compound, space group, system, method, remark, result
rhombohedral RaWF6, No. 166, -, PBEsol, doubtful: it relaxed to a cell whose proportions differ from the given one's by over 8%, elastic constant C33 87.10 GPa; elastic constant C44 12.39 GPa; Poisson's ratio (Hill average) 0.358; longitudinal speed of sound in a polycrystal 3.237 km/s; transverse speed of sound in a polycrystal 1.524 km/s; elastic Debye temperature 204.4 K
monoclinic NaGeSbO5, No. 15, -, HSE06, -, theoretical widest gap near the Fermi level 4.138 eV; theoretical gap between filled and empty levels 4.138 eV
cubic BaSrAgSb, No. 216, "Bi substitutional on Sb, 1 of 8 replaced", PBEsol, -, theoretical gap between filled and empty levels 0.103 eV
cubic Ti4N, No. 221, -, PET-OMAD-S (machine-learned potential), -, shear modulus (Hill average) 63.81 GPa; Young's modulus (Hill average) 167.9 GPa; elastic constant C11 215.7 GPa; elastic constant C12 120.0 GPa; elastic constant C44 77.39 GPa; Poisson's ratio (Hill average) 0.316